Computed values

With r2SCAN+rVV10, we obtain for CsRbTl2Cl8 in I-4 a number of electrons in occupied 5p states per Cs atom of 6.0, an occupied Cs 5p band center relative to the valence band maximum of -5.40 eV, a number of electrons in occupied 4p states per Rb atom of 6.0, an occupied Rb 4p band center relative to the valence band maximum of -8.09 eV, a number of electrons in occupied 6s states per Tl atom of 1.0 and an occupied Tl 6s band center relative to the valence band maximum of -5.58 eV.

Calculations on Pd2Se3 in R-3c, rhombohedral with HSE06 hybrid DFT yield a computed electronic band gap of 0.00 eV.

With r2SCAN with spin–orbit coupling, we obtain for Tl2SrSnO6 in R3 a valence-band spin splitting of 25 meV, a linear spin-splitting coefficient for holes of 0.13 eV Å, a CB spin splitting of 0.00 meV and a k-linear conduction-band spin-splitting coefficient of 0.11 eV Å.

Calculations on CaPdGa2Al4 in P4/mmm, tetragonal with r2SCAN meta-GGA yield a number of electrons in occupied 3p states per Al atom of 2.1 and a mean energy of the filled aluminum 3p states measured from the Fermi level of -3.71 eV.